dehydrated a-SiO₂ (strained, exposed Si sites, 1.4 free OH nm⁻²), O atom (bonded to C, and to Si of the surface) of intact adsorbed butanal, surface coverage 0.69 nm⁻²; r²SCAN on r²SCAN+rVV10 geometries (remark: one small patch, and a learned potential made the glass; the surface is metastable, as it has a lower form; at best metastable, as a reacted form is lower; less sure, as electrons probably drifted into a level that the hole pulls down); Bader charge on core-ionised O, counting the hole's positive charge: -0.75 e; number of electrons gained by the adsorbate on core-hole formation from Bader analysis, which overestimates the charge transfer: 0.14